PdRh₃ in P4/mmm, #123, (110)-oriented surface, 5.7 Å thick film; HISS; WF: 4.94 eV
TiCu₂Rb₂S₄ in P4₂/mcm, #132, Zn-for-Cu substitution (ZnCu), 1 of 8 replaced; CAM-B3LYP; theoretical electronic gap between occupied and empty levels: 2.236 eV; total magnetization of the cell: 1 μ_B; largest single-site spin moment (m_max): 0.440 μ_B
Ga₃Ta₅ in I4/mcm, #140, (101)-oriented surface, 11.3 Å thick film; PET-OMat-S (machine-learned potential); surface energy σ: 2.10 J/m^2
Bi₂Ba₅O₂ in P4/mmm, #123, neutral missing Bi atom (VBi) (12-fold site), 36-atom supercell; PBEsol (remark: doubtful); total magnetization of the cell: 0.499 μ_B; largest single-site spin moment (m_max): 0.007 μ_B